Computed values

Calculations on rocksalt MgTe with r2SCAN yield a lattice constant a of 5.944 Å, a density of 4.804 g/cm³, a mean distance to the nearest neighbour of 2.972 Å and a mean distance from Mg to its 6 nearest neighbours of 2.972 Å. As measured, MgTe (wurtzite, P63mc) has a density of 3.85 g/cm³.
Calculations on AlNi$_2$ (No. 36) with r2SCAN yield a lattice constant a of 2.582 Å, a lattice constant b of 8.118 Å, a lattice constant c of 6.660 Å, a density of 6.870 g/cm³, a mean distance to the nearest neighbour of 2.439 Å and a shortest distance from Al to its first shell of neighbours of 2.398 Å.
Calculations on CuIr$_4$ (No. 87) with r2SCAN yield a lattice constant a of 6.008 Å, a lattice constant c of 3.811 Å, a density of 20.10 g/cm³, a mean distance to the nearest neighbour of 2.664 Å and a mean distance from Ir to its 12 nearest neighbours of 2.690 Å.
Calculations on AsNb$_4$P$_3$ (No. 8) with r2SCAN yield a lattice constant a of 12.01 Å, a lattice constant b of 3.357 Å, a lattice constant c of 6.767 Å, a density of 6.844 g/cm³, a mean distance to the nearest neighbour of 2.550 Å and a β of the conventional cell of 106.3 °.
Calculations on Pt5Sn (C2/m) with r2SCAN yield a lattice constant a of 4.879 Å, a lattice constant b of 8.599 Å, a lattice constant c of 4.823 Å, a density of 18.96 g/cm³, a mean distance to the nearest neighbour of 2.802 Å and a mean distance from Sn to its 12 nearest neighbours of 2.829 Å.
With HSE06+D3, we obtain for Ag$_2$Cl$_6$Hf (No. 162) a lattice constant a of 6.747 Å, a lattice constant c of 5.995 Å, a density of 4.264 g/cm³, a mean distance to the nearest neighbour of 2.527 Å and a mean distance from Cl to its 3 nearest neighbours of 2.671 Å.
With r2SCAN, we obtain for GeO$_4$Ti (No. 119) a lattice constant a of 3.708 Å, a lattice constant c of 9.628 Å, a density of 4.627 g/cm³, a mean distance to the nearest neighbour of 1.897 Å and a shortest distance from Ti to another atom of 1.925 Å.
With r2SCAN, we obtain for MgCd3Te4 (P3m1) a lattice constant a of 4.620 Å, a lattice constant c of 15.11 Å, a density of 5.183 g/cm³ and a mean distance to the nearest neighbour of 2.826 Å.
With r2SCAN, we obtain for Al$_3$As$_5$Ga$_2$ (No. 119) a lattice constant a of 4.016 Å, a lattice constant c of 28.32 Å, a density of 4.326 g/cm³ and a mean distance to the nearest neighbour of 2.456 Å.
Calculations on AgCu$_2$FrSe$_2$ (No. 12) (biaxially strained by +1% in the (010) plane) with r2SCAN yield a lattice constant a of 10.03 Å, a lattice constant b of 5.309 Å, a lattice constant c of 7.356 Å, a density of 5.223 g/cm³, a mean distance to the nearest neighbour of 2.564 Å and a shortest distance from Se to its first shell of neighbours of 2.278 Å.
Calculations on Mg3ZnCd (Imm2) (at 2 GPa) with r2SCAN yield a lattice constant a of 4.560 Å, a lattice constant b of 7.826 Å, a lattice constant c of 5.606 Å, a density of 4.162 g/cm³, a mean distance to the nearest neighbour of 2.702 Å and a shortest distance from Mg to its first shell of neighbours of 2.674 Å.
With r2SCAN, we obtain for CoGaNi$_2$ (No. 123) (-2% axial strain in the [001] direction) a lattice constant a of 3.639 Å, a lattice constant c of 3.409 Å, a density of 9.051 g/cm³, a mean distance to the nearest neighbour of 2.493 Å, a shortest distance from Ni to its first shell of neighbours of 2.493 Å and a longest distance from Ni to its first shell of neighbours of 2.573 Å.
Calculations on In5Al2P4As3 (R3m) (+1.6% biaxial strain in the (0001) plane) with HSE06 yield a lattice constant a of 4.213 Å, a lattice constant c of 70.63 Å, a density of 4.482 g/cm³, a mean distance to the nearest neighbour of 2.518 Å, a shortest distance from As to its first shell of neighbours of 2.450 Å and a longest distance from As to its first shell of neighbours of 2.648 Å.
With r2SCAN, we obtain for Cd$_2$PbS$_3$ (No. 44) (+1.5% axial strain in the [001] direction) a lattice constant a of 4.206 Å, a lattice constant b of 13.17 Å, a lattice constant c of 6.161 Å, a density of 5.139 g/cm³, a mean distance to the nearest neighbour of 2.589 Å and a shortest distance from S to its first shell of neighbours of 2.538 Å.
Calculations on MoNb$_4$Ta (No. 65) (-1% axial strain in the [100] direction) with r2SCAN yield a lattice constant a of 3.232 Å, a lattice constant b of 13.99 Å, a lattice constant c of 4.642 Å, a density of 10.26 g/cm³, a mean distance to the nearest neighbour of 2.793 Å and a shortest distance from Nb to its first shell of neighbours of 2.768 Å.
With r2SCAN, we obtain for B$_4$Ca$_2$Co$_2$Rh$_3$ (No. 69) a lattice constant a of 5.274 Å, a lattice constant b of 9.734 Å, a lattice constant c of 10.81 Å, a density of 6.585 g/cm³ and a mean distance to the nearest neighbour of 2.185 Å.